Computed values

Experimentally, Fe3O4 (Fd-3m) has an ordered moment of 3.82 μB (for Fe, A site, polarized neutron diffraction).
Q: What does v2-sregTM give for tetragonal Fe3O4 (I41/amd)?
A: The density of states within about 0.4 eV of the Fermi energy is 0.650 states/eV per atom, the spin polarization ratio near the Fermi energy is -56.21 % and the maximum local spin moment is 3.987 μB.

Task: estimate the MS0 result for orthorhombic CoTaSi (Pnma).
Answer: density of states within about 0.4 eV of the Fermi energy 0.363 states/eV per atom

Task: estimate the optPBE-vdW result for Ti substituting for Al (site 1 of 2) in D022 TaAl3 (I4/mmm) (6.67% Ti).
Answer: density of states within about 0.4 eV of the Fermi energy 0.293 states/eV per atom

Q: What does r2SCAN+SOC give for an In substitutional on Pt (InPt) in trigonal Al3Pt2 (P-3m1) (x_In = 3.57%)?
A: The density of states within about 0.4 eV of the Fermi energy is 0.158 states/eV per atom.

Task: estimate the DFT-r2SCAN result for a Hf substitutional on Sc (HfSc) in cubic Cu4RhSc (F-43m) (site fraction 1/4).
Answer: density of states within about 0.4 eV of the Fermi energy 0.606 states/eV per atom

Q: What does DFT-HSE06 give for neutral interstitial H (H_i) in monoclinic Pd6Sr2BSi (C2/m) (supercell of 30 atoms)?
A: The density of states within about 0.4 eV of the Fermi energy is 0.312 states/eV per atom.

Task: estimate the DFT-r2SCAN result for monoclinic Ge6Si5C3 (Cm).
Answer: density of states within about 0.4 eV of the Fermi energy 0.053 states/eV per atom

Q: What does DFT-r2SCAN give for a neutral W vacancy (VW) in tetragonal ordered W0.5Mo0.5Al (P4mm) (supercell of 32 atoms)?
A: The density of states within about 0.4 eV of the Fermi energy is 0.469 states/eV per atom.

Task: estimate the HSEsol result for a neutral Nb vacancy (VNb) (site 2 of 3) in monoclinic Nb3Ti4 (P21/m) (supercell of 28 atoms).
Answer: density of states within about 0.4 eV of the Fermi energy 1.026 states/eV per atom

Q: What does OFR2 give for La substituting for Ba in Ba2CaReO6 (Fm-3m) (1 in 8)?
A: The density of states within about 0.4 eV of the Fermi energy is 0.543 states/eV per atom.

Q: What does SG4 give for a Fe substitutional on Ni (FeNi) in rhombohedral GaNi2La (R-3m) (site fraction 1/16)?
A: The density of states within about 0.4 eV of the Fermi energy is 0.739 states/eV per atom.

Task: estimate the DFT-PBEsol result for a Fe substitutional on Ti (FeTi) in rhombohedral TiZr3N (R-3m) (site fraction 1/7).
Answer: density of states within about 0.4 eV of the Fermi energy 0.901 states/eV per atom, spin polarization ratio near the Fermi energy -2.36 %, net spin magnetic moment per cell 2.248 μB and maximum local spin moment 2.586 μB